Q: What does RPBE//rev-vdW-DF2 give for NH₃ on Mo(110) (remark: the same calculation in rev-vdW-DF2 missed its lab check on binding energies)?
A: The harmonic-oscillator adsorption free energy at 10 Pa, 200 °C is 0.46 eV, the harmonic-oscillator adsorption free energy at 10 Pa, 300 °C is 0.67 eV and the harmonic-oscillator adsorption free energy at 10 Pa, 400 °C is 0.88 eV.